Calculated properties

ordered Mg0.5Zn0.5O (P3m1, No. 156), (11-20) slab, 6.5-Å-thick slab
functional: rigid-ion Morse (force field)
E_surf: 1.27 J m⁻²

Sr2FeO3Cl (P4/nmm), (100) surface, 9.7 Å film
functional: r²SCAN
remark: not the ground state; doubtful: it includes the strain energy of another functional's geometry
E_surf: 0.90 J m⁻²

W2GeSi (P-6m2), (11-20) surface, 9.4 Å film
functional: r²SCAN
E_surf: 2.27 J m⁻²

KAg2AsO4 (I-42m, No. 121), (100) slab, 5.9-Å-thick slab
functional: revPBE+D3(BJ)
remark: doubtful: it includes the strain energy of another functional's geometry
E_surf: 0.63 J m⁻²

elemental silver (R-3m, No. 166), (0001) slab, 7.0-Å-thick slab
functional: GGA-PBE
remark: doubtful: it includes the strain energy of another functional's geometry
E_surf: 0.74 J m⁻²
lab value: Ag (Fm-3m): mean surface energy = 1.14 J/m² (crystal-vapor)

Zr3Si2 (P4/mbm, No. 127), (100) slab, 3.6-Å-thick slab
functional: PET-OMat-S (machine-learned potential)
E_surf: 2.20 J m⁻²

KO3Cl phase II (R3m), (11-20) surface, 17.1 Å film
functional: r²SCAN
E_surf: 0.18 J m⁻²

In2AlPAs2 (Cm, No. 8), (010) slab, 8.4-Å-thick slab
functional: RPBE+D3
remark: doubtful: it includes the strain energy of another functional's geometry
E_surf: 0.69 J m⁻²

wurtzite AgBr (P63mc), (11-20) surface, 8.7 Å film
functional: GGA-PBE
remark: doubtful: it includes the strain energy of another functional's geometry
E_surf: 0.08 J m⁻²

fluorite cadmium(II) fluoride (Fm-3m, No. 225), (111) slab, 19.0-Å-thick slab
functional: PW91
remark: doubtful: it includes the strain energy of another functional's geometry
E_surf: 0.33 J m⁻²

β-cristobalite SiO2 (I-42d), (110) surface, 5.3 Å film
functional: PET-OMat-S (machine-learned potential)
E_surf: 1.25 J m⁻²
lab value: SiO2 (amorphous): mean surface energy = 0.259 J/m² (296 K, heat of solution)

MnFe5 (P2/m, No. 10), (100) slab, 7.2-Å-thick slab
functional: r²SCAN
remark: doubtful: it includes the strain energy of another functional's geometry
E_surf: 2.94 J m⁻²

LiP5 (Pna21, No. 33), (100) slab, 15.7-Å-thick slab
functional: DFT-LDA
remark: doubtful: it includes the strain energy of another functional's geometry
E_surf: 0.83 J m⁻²

GaAl2Sb3 (Imm2, No. 44), (010) slab, 19.6-Å-thick slab
functional: r²SCAN
E_surf: 0.68 J m⁻²

WZ aluminium arsenide, (11-20) slab, 10.0-Å-thick slab
functional: r²SCAN
remark: doubtful: it includes the strain energy of another functional's geometry
E_surf: 0.79 J m⁻²

RbYS2 (R-3m), (11-20) surface, 8.2 Å film
functional: r²SCAN
E_surf: 0.66 J m⁻²